DFT results

At the DFT (PBE) level, the (110) surface of Ba2YTaO6 (space group Fm-3m) (6.0 Å film) (remark: doubtful: it includes the strain energy of another functional's geometry) shows a surface formation energy of 1.29 J/m^2. At the DFT (PBEsol) level, Ti2CN(11-20) (space group No. 166) (7.5 Å thick film) (remark: doubtful: it includes the strain energy of another functional's geometry) shows a surface formation energy of 3.63 J/m^2. At the DFT (PBE) level, Al3GaN3P(11-20) (space group No. 156) (8.3 Å thick film) shows a surface formation energy of 0.81 J/m^2. According to DFT (PBEsol), NbTiC2(11-20) (space group No. 166) (9.3 Å thick film) has a surface formation energy of 3.73 J/m^2. When GaP (F-43m) is measured, the surface energy is 0.94 J/m² ((110) face, fracture energy, fracture experiments). According to rSCAN, the (0001) surface of GaP (space group R-3m) (6.4 Å film) (remark: doubtful: it includes the strain energy of another functional's geometry) has a surface formation energy of 0.84 J/m^2. At the DFT-LDA level, AlInNSb(11-20) (space group No. 156) (7.8 Å thick film) (remark: doubtful: it includes the strain energy of another functional's geometry) shows a surface formation energy of 0.31 J/m^2. According to LAK, Al5P2As3(11-20) (space group No. 160) (7.9 Å thick film) (remark: doubtful: it includes the strain energy of another functional's geometry) has a surface formation energy of 0.93 J/m^2. At the DFT-LDA level, Te8Se(100) (space group No. 5) (14.8 Å thick film) (remark: doubtful: it includes the strain energy of another functional's geometry) shows a surface formation energy of 0.29 J/m^2. At the RPBE level, ZnCoAsBr(11-20) (space group No. 160) (5.3 Å thick film) (remark: doubtful: it includes the strain energy of another functional's geometry) shows a surface formation energy of 0.05 J/m^2. At the r2SCAN meta-GGA level, the (11-20) surface of CaMg2Bi2 (space group P-3m1) (9.6 Å film) (remark: doubtful: it includes the strain energy of another functional's geometry) shows a surface formation energy of 0.60 J/m^2. According to DFT (PBE), the (100) surface of Zr2Au (space group I4/mmm) (9.9 Å film) has a surface formation energy of 1.73 J/m^2. According to PW91, the (010) surface of marcasite-type FeP2 (space group Pnnm) (11.3 Å film) (remark: doubtful: it includes the strain energy of another functional's geometry) has a surface formation energy of 1.68 J/m^2. According to r2SCAN meta-GGA, Al5W(10-10) (space group No. 182) (4.3 Å thick film) has a surface formation energy of 2.10 J/m^2. At the SevenNet-0 (machine-learned potential) level, the (010) surface of wolframite-type InVO4 (space group P2/c) (11.5 Å film) shows a surface formation energy of 0.46 J/m^2. According to PBE+D3, SnGe2N4(010) (space group No. 11) (4.8 Å thick film) (remark: doubtful: it includes the strain energy of another functional's geometry) has a surface formation energy of 1.86 J/m^2. According to PBE+D3(BJ), zinc-blende AlP(110) (space group No. 216) (5.8 Å thick film) (remark: doubtful: it includes the strain energy of another functional's geometry) has a surface formation energy of 1.21 J/m^2. At the PET-OMat-S (machine-learned potential) level, the (110) surface of TiMo (space group C2/m) (3.9 Å film) shows a surface formation energy of 2.15 J/m^2. At the DFT (PBEsol) level, the (100) surface of GaAl2P3 (space group I-4m2) (3.9 Å film) shows a surface formation energy of 0.78 J/m^2. At the DFT (PBEsol) level, LiInO(110) (space group No. 123) (10.7 Å thick film) (remark: doubtful: it includes the strain energy of another functional's geometry) shows a surface formation energy of 0.54 J/m^2. According to MACE-MPA-0 (machine-learned potential), orthorhombic NiGe(001) (5.7 Å thick film) has a surface formation energy of 1.21 J/m^2. According to PET-MAD-S 1.6 (machine-learned potential), trigonal K2GeF6(10-10) (19.5 Å thick film) has a surface formation energy of 0.27 J/m^2. According to DFT-LDA, AlInPSb(11-20) (space group No. 160) (4.2 Å thick film) has a surface formation energy of 0.47 J/m^2. At the SevenNet-0 (machine-learned potential) level, IrRhO4(010) (space group No. 65) (6.4 Å thick film) shows a surface formation energy of 0.84 J/m^2. According to WC, AlGaInP3(11-20) (space group No. 156) (7.9 Å thick film) (remark: doubtful: it includes the strain energy of another functional's geometry) has a surface formation energy of 0.81 J/m^2.